We ran LDA on Zr2TiCrS8 in No. 164 and found that its net moment is 0.2 μB/atom.
We ran HSE06 on M'-type yttrium orthotantalate (applied [100]–[010] shear of +2.4%) and found that its mean distance to the nearest neighbour is 1.970 Å, its shortest distance from Ta to its first shell of neighbours is 1.863 Å and its longest distance from Ta to its first shell of neighbours is 2.215 Å.
We ran r2SCAN on Ni3Ag7 in No. 12 (remark: doubtful: the average over energy may be far from the value at the Fermi level itself, and can even change the other way) and found that its density of states within about 0.2 eV of the Fermi level is 0.639 states/eV per atom.
We ran PET-OMat-S+D3(BJ) (machine-learned potential) on HfO2 in P42/nmc (+1.5% shear strain between [001] and [110]) and found that its energy relative to the unstrained cell is 0.235 meV/atom and its shear stress is 0.420 GPa.
We ran BEEF-vdW on NiMoSb2 in No. 194 and found that its energy of formation is 0.0 eV/atom.
We ran optB88-vdW on Al2GeSe in No. 122 (-0.8% equibiaxial strain in (001)) and found that its hole mass (harmonic mean over directions) is 0.532 m_e, its energy relative to the unstrained cell is 0.797 meV/atom and its mean in-plane stress, positive in tension is -0.654 GPa.
We ran LDA on Cu2ZnO4 in No. 88 and found that its computed smallest direct gap is 0.586 eV.
When Na2SnMoN4 in No. 82 is calculated with LDA (remark: doubtful: it includes the strain energy of another functional's geometry), the energy of formation is -0.4 eV/atom.
When PbBeZnSe3 in No. 156 is calculated with r2SCAN, the volume is 25 Å³/atom.
We ran PBEsol on TaPt6Ga in No. 123 and found that its volume is 15 Å³/atom.
We ran PBEsol on CaYIr2Ga in No. 44 and found that its lowest optical phonon at the zone centre (negative if imaginary) is 90.84 cm⁻¹.
When Pb2HgZn2Te5 in No. 160 (at the lattice parameters of Cd2HgZn2Te5) is calculated with HSE12, the computed band gap is 0.7 eV.
When BiSbSe2Te in No. 166 is calculated with mBEEF, the hole mass (harmonic mean over directions) is 0.826 m_e.
We ran r²SCAN+D3(BJ) on hcp krypton (at p = 1.5 GPa) and found that its bulk modulus is 12 GPa. Measurements on Kr (fcc, Fm-3m) at ambient pressure find a bulk modulus of 3.5 GPa.
When ordered TiTa0.5Nb0.5Co6 in No. 123 (uniaxial strain ∥ [100]: +0.8%) is calculated with SevenNet-0 (machine-learned potential), the energy relative to the unstrained cell is 0.204 meV/atom and the uniaxial stress, positive in tension is 0.700 GPa.
We ran HSE06 on orthorhombic yttrium orthochromite (uniaxial strain ∥ [100]: +0.8%) (remark: not the ground state) and found that its largest spin moment on one atom is 2.841 μB. In experiments on unstrained YCrO3 (orthorhombic perovskite, Pnma), the ordered moment is 3 μB (for Cr, neutron diffraction).